crystal	symmetry	system	functional	result	observed
Mg2LaZn2	I4/mmm	(100) surface, 4.3 Å film	PBEsol	electron work function 3.5 eV	-
Cs2ScCoBr6(10-10) slab	P-3m1	19.7 Å film	r2SCAN	ionization energy 3.5 eV	-
SrCuGa6	P4/mmm	neutral point defect V_{Ga} (next to 5 Ga), 32-atom cell, from the pure elements	r2SCAN	defect formation enthalpy ΔH_f 1.1 eV	-
In4Ga3AlN8	Cmm2	point defect As_{N} (next to 3 Ga and 1 In), 1 in 16	r2SCAN	substitutional energy 2.1 eV	-
rock-salt NaCl	-	-	PBEsol	average high-frequency dielectric constant 2.569; long-wavelength index of refraction (isotropic average) 1.603; n_e − n_o 0.000	electronic permittivity 2.25 (cubic), refractive index 1.544 (halite, cubic, at 589 nm)
NiCuIn4	-	thin (101)-oriented layer, about 7 Å thick ({111} on the underlying cubic axes), with Al for the outermost In	PBEsol	electron work function 4.0 eV	-
chalcopyrite copper aluminium diselenide	I-42d	point defect Mn_{Al}, 1 in 8	r²SCAN+rVV10	net magnetic moment of the simulation cell (spin only) 4.015 Bohr magnetons; maximum spin magnetic moment on a single atom 4.220 Bohr magnetons	-
La2Pt4Al3Sn	P-4m2	neutral La-on-Al antisite (4-fold site), 30-atom cell	PBEsol	average DOS within approximately ±0.4 eV of the Fermi level 0.587 states/eV per atom	-
Sc3PtC	Imma	-	r2SCAN	lattice parameter a 6.316 Å; lattice parameter b 8.791 Å; cell length c 6.271 Å	-
Hf2FeCo4Ni2	C2	-	r2SCAN	average DOS within approximately ±0.4 eV of the Fermi level 0.859 states/eV per atom; spin polarisation in the vicinity of the Fermi level -47.34 %; maximum spin magnetic moment on a single atom 2.556 Bohr magnetons; Hf2FeCo6–Hf2FeNi6 mixing energy (C2/m endmembers as reference) 4.023 meV atom⁻¹	-
WVO4(110) slab	I41md	4.7 Å film	r2SCAN	E_vac − E_CBM 5.1 eV	-
ZnGa4Al5(110) slab	P2/m	6.1 Å film	PBEsol	mean nearest-neighbour distance 2.803 Å; slab thickness between the outermost nuclei 4.473 Å; minimum distance between any two atoms 2.737 Å	-